[DFT-HSE06] Pd5AgSe [P4/mmm, #123]: arithmetic mean of the Voigt and Reuss shear moduli = 42.54 GPa, Hill Young's modulus E_H = 116.0 GPa, elastic stiffness constant C11 = 185.1 GPa, elastic stiffness constant C12 = 134.2 GPa, elastic stiffness constant C13 = 109.1 GPa, elastic stiffness constant C33 = 196.8 GPa
[DFT-PBEsol] Sn3Ge3Se3STe2 [Cm, #8]: arithmetic mean of the Voigt and Reuss shear moduli = 25.62 GPa, Hill Young's modulus E_H = 63.99 GPa, highest zone-center phonon frequency of the computed cell = 215.6 cm-1, ΔE_mix vs. Cm Sn3Ge3Se4Te2 and Cm Sn3Ge3S4Te2 = -2.620 meV per atom, isotropic Poisson ratio (VRH) = 0.249, longitudinal acoustic velocity (polycrystalline average) = 3.573 km/s
[PET-MAD-S 1.6 (machine-learned potential)] CdZn3S3Te [P3m1, #156]: arithmetic mean of the Voigt and Reuss shear moduli = 24.77 GPa, Hill Young's modulus E_H = 65.51 GPa, elastic stiffness constant C11 = 93.63 GPa, elastic stiffness constant C12 = 45.90 GPa, elastic stiffness constant C13 = 39.47 GPa, elastic stiffness constant C33 = 118.0 GPa
[MACE-MPA-0 (machine-learned potential)] MgCd5HfO8 [Immm, #71]: arithmetic mean of the Voigt and Reuss shear moduli = 41.50 GPa, Hill Young's modulus E_H = 110.4 GPa, highest zone-center phonon frequency of the computed cell = 582.0 cm-1, ΔE_mix vs. Fm-3m Mg6HfO8 and Fm-3m Cd6HfO8 = 19.46 meV per atom, isotropic Poisson ratio (VRH) = 0.330, longitudinal acoustic velocity (polycrystalline average) = 4.787 km/s
[SevenNet-0 (machine-learned potential)] MoNiCu [P-6m2, #187]: arithmetic mean of the Voigt and Reuss shear moduli = 60.61 GPa, Hill Young's modulus E_H = 165.8 GPa, elastic stiffness constant C11 = 269.2 GPa, elastic stiffness constant C12 = 155.9 GPa, elastic stiffness constant C13 = 157.2 GPa, elastic stiffness constant C33 = 446.6 GPa
[DFT-PBEsol] Ag2HgGeSe4 [I-4, #82]: arithmetic mean of the Voigt and Reuss shear moduli = 14.48 GPa, Hill Young's modulus E_H = 39.99 GPa, elastic stiffness constant C11 = 68.28 GPa, elastic stiffness constant C12 = 50.26 GPa, elastic stiffness constant C13 = 50.28 GPa, elastic stiffness constant C33 = 65.69 GPa